DFT results

1. Sc4GaS3 [P63/mmc], spin-orbit: if heavy: linear response in r2SCAN electron-phonon mass enhancement parameter λ 0.75
2. Sr2AuSb(111) surface [#225]: r2SCAN surface energy 0.51 J/m^2